Calculated properties

ScIn3S6 (I4_1/amd, #141) (temperature: 300) was studied in r²SCAN, where its share of the heat-carrying phonons' scattering that is by four-phonon collisions at 300 K by the Boltzmann equation in r2SCAN equals 7.0 % and its free path beyond which half of the heat is carried at 300 K by the Boltzmann equation in r2SCAN equals 71.2 nm. La2CoO4 (P42/ncm) (temperature: 300, grain: 50) was studied in r²SCAN, where its share of the heat-carrying phonons' scattering that is by four-phonon collisions at 300 K by the Boltzmann equation in r2SCAN equals 8.8 %, its free path beyond which half of the heat is carried at 300 K by the Boltzmann equation in r2SCAN equals 7.6 nm and its share of the lattice thermal conductivity in r2SCAN at 300 K that is left in grains of 50 nm equals 81.5 %. Within r²SCAN, PbHg2O4 (Pbam) (temperature: 300) is found to have a share of the heat-carrying phonons' scattering that is by four-phonon collisions at 300 K by the Boltzmann equation in r2SCAN of 11.5 % and a free path beyond which half of the heat is carried at 300 K by the Boltzmann equation in r2SCAN of 3.1 nm. Within r2SCAN+rVV10, CaAs2P (P-1, #2) (temperature: 300) is found to have a share of the heat-carrying phonons' scattering that is by four-phonon collisions at 300 K by the Boltzmann equation in r2SCAN of 11.1 % and a free path beyond which half of the heat is carried at 300 K by the Boltzmann equation in r2SCAN of 14.3 nm. Within r²SCAN, Gd3CuO6 (P-1) (temperature: 300) is found to have a share of the heat-carrying phonons' scattering that is by four-phonon collisions at 300 K by the Boltzmann equation in r2SCAN of 15.0 % and a free path beyond which half of the heat is carried at 300 K by the Boltzmann equation in r2SCAN of 15.7 nm. Sc2GeSe (I4_1/amd, #141) (temperature: 300) was studied in r²SCAN, where its share of the heat-carrying phonons' scattering that is by four-phonon collisions at 300 K by the Boltzmann equation in r2SCAN equals 10.0 % and its free path beyond which half of the heat is carried at 300 K by the Boltzmann equation in r2SCAN equals 34.2 nm. Ag2HgSnTe4 (I-4, #82) (temperature: 300) was studied in r2SCAN+rVV10, where its share of the heat-carrying phonons' scattering that is by four-phonon collisions at 300 K by the Boltzmann equation in r2SCAN equals 35.8 %, its free path beyond which half of the heat is carried at 300 K by the Boltzmann equation in r2SCAN equals 17.5 nm and its rise in the lattice thermal conductivity in r2SCAN with dispersion forces at 300 K with one isotope of each element equals 0.2 %. Within r2SCAN+rVV10, PrGaTe2 (Cmcm, #63) (temperature: 300) is found to have a share of the heat-carrying phonons' scattering that is by four-phonon collisions at 300 K by the Boltzmann equation in r2SCAN of 9.8 % and a free path beyond which half of the heat is carried at 300 K by the Boltzmann equation in r2SCAN of 25.8 nm. Within r²SCAN, Gd3Sc5O12 (Ia-3d, #230) is found to have a share of the heat-carrying phonons' scattering that is by four-phonon collisions at 300 K by the Boltzmann equation in r2SCAN of 5.1 %. Within r2SCAN+rVV10, Ge3As2P (C2/m, #12) is found to have a share of the heat-carrying phonons' scattering that is by four-phonon collisions at 300 K by the Boltzmann equation in r2SCAN of 6.0 %. silicon monotelluride (P-3m1, #164) (temperature: 300) was studied in r2SCAN+rVV10, where its share of the heat-carrying phonons' scattering that is by four-phonon collisions at 300 K by the Boltzmann equation in r2SCAN equals 7.0 % and its free path beyond which half of the heat is carried at 300 K by the Boltzmann equation in r2SCAN equals 40.1 nm. Within r²SCAN, La2SiP (C2/m) (temperature: 300) is found to have a share of the heat-carrying phonons' scattering that is by four-phonon collisions at 300 K by the Boltzmann equation in r2SCAN of 5.2 % and a free path beyond which half of the heat is carried at 300 K by the Boltzmann equation in r2SCAN of 53.4 nm. NiAsO3 (P-31m) (temperature: 300) was studied in r²SCAN, where its share of the heat-carrying phonons' scattering that is by four-phonon collisions at 300 K by the Boltzmann equation in r2SCAN equals 3.0 % and its free path beyond which half of the heat is carried at 300 K by the Boltzmann equation in r2SCAN equals 87.1 nm.